Simulation summary

formula, space group, system, theory, remark, result
a-SiO_x with x = 1.75 (simulation cell: Si₄₀O₇₀), -, "reaction Si-O + HCl → Si-Cl + H-O of one molecule with one Si-O bond, at one 1.65 Å bond picked for a low transition state, with the attacked Si bonded to 3 O and 1 Si, and the leaving O to 2 Si at an angle of 146° to the bond, in the product", r2SCAN+rVV10, the glass is a bond-switching model, net Bader charge of the silicon atom under attack 2.19 e; Bader charge of the leaving oxygen -1.48 e; Bader charge of the molecule-derived Cl -0.75 e; Bader charge on the transferred H atom 0.66 e
the reaction CH3OH* + Cl* → CH3O* + HCl* on Rh(100), -, -, harmonic transition-state theory on rev-vdW-DF2, "this method missed its lab check on barriers; freeing the products takes more than this barrier; the path's real top is probably higher; only an estimate, as no saddle converged; a reactant or product has no intact minimum", "log10 of the forward rate coefficient in s⁻¹ per surface site at 200 °C, for unit coverages of the reactants 0.2; log10 of the forward rate coefficient in s⁻¹ per surface site at 300 °C, for unit coverages of the reactants 2.6; log10 of the forward rate coefficient in s⁻¹ per surface site at 400 °C, for unit coverages of the reactants 4.3"
CH3CH2CH3 adsorbed on Si/Ti-terminated Ti5Si3(0001), -, -, rev-vdW-DF2, the program warned about an electronic state, ΔE_ZPE upon adsorption 0.01 eV; q_Bader(ads) -0.09 e; work function change upon adsorption at one adsorbate per 1.44 nm² -0.51 eV; highest harmonic vibrational frequency of the adsorbate 3001 1/cm
amorphous indium gallium zinc oxide with an atomic ratio of In:Ga:Zn = 1:1:4, -, "O atom (bonded to 1 In, 1 Ga and 1 Zn; 3.91 Å from the defect) at interstitial H (charge -1; as a hydroxyl; nearest metals Zn at 2.5 Å, In at 2.6 Å, Zn at 2.9 Å, In at 2.9 Å and Zn at 3.4 Å)", r2SCAN, "not checked against measurements; a learned potential made the glass; metals trap two of the electrons, and in HSE06 such forms are almost never as stable as charge +1; includes a lasting rearrangement of the glass; without the cell's charged background, about 0.2 eV higher per unit of positive charge; with the core hole its sign may differ", "O 1s binding energy shift in the initial-state approximation, relative to the O mean in the pristine film -0.42 eV; initial-state O 1s core-level shift (CLS) from the same atom's binding energy in the pristine structure 0.04 eV"
monoclinic hafnium oxide, -, "missing oxygen atom neighboring lutetium substituting for hafnium, on O bonded to 3 Hf at 2.08 Å on average, magnetization 0 μB per cell at charge -1 and 1 μB per cell at charge -2", HISS, "the pair isn't bound at some charges; from an extrapolated curve; such barriers missed their lab check, and real ones can be far lower", "non-radiative electron-capture barrier by Marcus theory, starting from charge state -1 0.12 eV"
"zinc-blende-type AlN alloyed with Be and Ti at cation fractions of 4.17% and 4.17%, respectively", -, "zero stress, one Al₄₄Be₂Ti₂N₄₈ special quasirandom structure (SQS)", HSE06 on r2SCAN+rVV10 geometries, this method missed its lab check, calculated bandgap energy (counting any defect levels) 3.76 eV
"decomposition of AlI* to Al* and I* on the (110) surface of RhAl, Al/Rh-terminated and precovered with 8.9 O per nm²", -, slab cell with a surface area of 1.01 nm², r2SCAN+rVV10//rev-vdW-DF2, the same calculation in rev-vdW-DF2 missed its lab check on clean surfaces' barriers; the surface itself rearranges; may include a further rebuilding of the surface, "activation energy from the adsorbed reactant 0.89 eV; E_a,rev (from separately adsorbed products) 1.03 eV; ΔE_a,app (covered − clean), with gas-phase reference states -0.59 eV"
gas-phase reaction Pt(NH₂)Cl(CO)₂ + NH₃ → Pt(NH₂)₂(CO)₂ + HCl, -, -, ωB97X-D3(BJ), -, change in entropy from reactants to products at 298 K and 1 bar -10.0 J/(mol K); zero-point energy correction to the reaction enthalpy -7.2 kJ mol⁻¹
bare Pt(111) surface, -, "ordered monolayer of the phosphonic acid C11H26NO3P (R-PO(OH)2 → RPO3H* + ½ H2, R = 11-aminoundecyl), 4.28 molecules/nm², 2 per cell", rev-vdW-DF2, not checked against measurements, "average reaction energy per adsorbate (uncoated surface and gas as reference, negative = favourable) -1.73 eV; reaction energy per unit area relative to the uncoated surface and gas-phase molecules (negative = favorable) -7.4 eV/nm²; surface work function prior to functionalisation 5.99 eV"
elemental ruthenium (Ru), "P63/mmc, no. 194", "Ti-F pair (Ti on Ru's site and F off-centre on a vacant Ru site), supercell with 96 lattice sites", PBEsol on rescaled r2SCAN geometries, "the same calculation in r2SCAN missed its lab check on indium's pairs in Cu and Ag; may include binding to the vacancy beside F; the interaction reaches far, so further shells and periodic images may matter", binding energy E_b in the most energetically favorable arrangement identified (positive values indicate attraction) 0.963 eV
"Si₂H₆* + Cl* → SiH₃SiH₂* + HCl* reaction on the (131) facet of C54-phase TiSi₂ (Si/Ti-terminated, a < b < c)", -, -, harmonic transition-state theory on rev-vdW-DF2, "this method missed its lab check on barriers; only an estimate, as no saddle converged; a reactant or product has no intact minimum", "log10 of the forward rate coefficient in s⁻¹ per surface site at 200 °C, for unit coverages of the reactants -9.6; log10 of the forward rate coefficient in s⁻¹ per surface site at 300 °C, for unit coverages of the reactants -5.6; log10 of the forward rate coefficient in s⁻¹ per surface site at 400 °C, for unit coverages of the reactants -2.7"
"hydroxylated wurtzite ZnO(10-10), with 3.0 terminal OH, 3.0 bridging OH and 3.0 H2O per nm²", -, "reaction O-H* + BCl3 → O-BCl2* + HCl (first ligand exchange), 1.34 nm² cell", HSE06-D3(BJ)//r2SCAN+rVV10, "r2SCAN+rVV10 missed its lab check on barriers; other bonds change too; the path ends above the lowest product, and the step's own rise may be far lower; the products lie above the transition state; the saddle covers only part of the step", "energetic span of the reaction path, desorption included (largest rise from any state to a later one) 1.17 eV"
amorphous indium gallium zinc oxide with an atomic ratio of In:Ga:Zn = 10:1:1, -, "O atom (bonded to 4 In at 2.12 to 2.24 Å) (the higher in coupling of 2 such), defect-free, melt-quenched sample 5", HSE06 on r2SCAN geometries, such values missed their lab check; a learned potential made the glass, C_Q(¹⁷O) 1.88 MHz
the aqueous cleavage of the Ge-Si bond of GeH2(SiH3)-SiH3 (a cluster model of SiGe) by F⁻, -, "4 further explicit waters, etchant at 1 mol/L, direct path with no adduct", ωB97M-V/C-PCM//B3LYP-D4, this method missed its lab check, "G_rel of the reactant complex (RC) at 25 °C, with the infinitely separated reactants set to zero 35.1 kJ mol⁻¹; Gibbs energy of the first transition state relative to the separated reactants (Ge-F forms, Ge-O forms and Ge-Si breaks, 25 °C) 163.8 kJ/mol; relative Gibbs energy ΔG of the intermediate (bond cleaved, incoming group bound to the central atom, 25 °C, separated reactants as zero) 153.1 kJ mol⁻¹; Gibbs free energy of TS2 (Ge–F bond cleavage with H transfer) relative to the separated reactants at 25 °C 160.0 kJ mol⁻¹; ΔG of the product complex vs. separated reactants (25 °C) 43.7 kJ mol⁻¹"
silicon-I, -, "substitutional antimony neighboring substitutional gold, charge +1, spin 1/2, about Cs symmetry, nucleus: Au with 3 Si at 2.41 to 2.42 Å and 1 Sb at 2.61 Å, part of the defect, 2.42 Å from the atom with the most spin", r2SCAN on HSE06 geometries, transition-metal guests' couplings missed their lab check; the ground state is unsure, isotropic HFCC of gold-197 -38.6 MHz; ¹⁹⁷Au anisotropic hyperfine coupling b (A_∥ = a + 2b) 17.8 MHz
amorphous InGaZnO4 with 6.9 OH per nm², -, "band of the bend of OH bonded to Ga (mixed with the bend of OH bonded to two Zn; the higher in wavenumber of 2 such; one mode per cell) at the reacting site after the step O-H* + AlMe3 → O-AlMe2* + CH4, 1.2 nm² cell", rev-vdW-DF2, "not checked against measurements; one small patch, and a learned potential made the glass; the product may have lower forms", "infrared intensity I_⊥ (per cell, field perpendicular to the surface plane) 2.2 km/mol"